Sc2CoCu (space group P4/mmm)
functional: r2SCAN + SOC
anisotropy constant K: 0.023 MJ/m³
MAE: 0.0093 meV per magnetic atom

HgCd4Te5 (space group R3m), holes
functional: HSE06 + SOC
highest power factor normalised by the relaxation time at 900 K with a Seebeck coefficient of magnitude no less than 100 microvolts per K: 15 ×10¹⁰ W/(m K² s)

EuNi(OH)2Cl2 (space group No. 156)
functional: r2SCAN+U
T_Curie: 26 K
magnetic ordering temperature in the mean-field approximation: 49 K
Curie-Weiss temperature θ_CW: 43 K
magnon bandwidth: 5.7 meV
spin wave stiffness parameter D_sw: 12 meV Å²
micromagnetic exchange stiffness: 0.21 pJ/m

Fe2OsCl8 (space group No. 2)
functional: r2SCAN+U+rVV10
calculated lowest direct bandgap: 0.49 eV

LaAuGe (space group No. 186), n-type conduction
functional: r2SCAN + SOC
remark: The undoped crystal's own electrons and holes change the coefficient by 10 μV/K or more up to 10²¹ per cm³ at 300 K, up to 10²¹ at 600 K and up to 10²¹ at 900 K, and the second set's often at heavier doping and lower temperature too. Those values hang on the overlap, and on giving electrons and holes the same relaxation time. r2SCAN can close a real gap
Seebeck coefficient at 900 K and a carrier concentration of 1e+19 cm⁻³: -7 μV K⁻¹

Zr5TiNi6 (space group No. 12)
functional: r²SCAN
volume per atom: 16.0 Å3/atom

CuPtRhS4 (space group No. 74), free holes
functional: HSE06 + SOC
Seebeck coefficient at 600 K and a carrier concentration of 1e+18 cm⁻³: 830 μV K⁻¹
Seebeck coefficient at 600 K and a carrier concentration of 1e+19 cm⁻³: 632 μV K⁻¹
Seebeck coefficient at 600 K and a carrier concentration of 1e+20 cm⁻³: 433 μV K⁻¹
Seebeck coefficient at 600 K and a carrier concentration of 1e+21 cm⁻³: 233 μV K⁻¹

RbAu(SeO4)2 (space group No. 12), 300 K
functional: r²SCAN
percent of heat-carrying phonon scattering due to four-phonon processes: 17
percentage contribution of tunneling to thermal conductivity: 17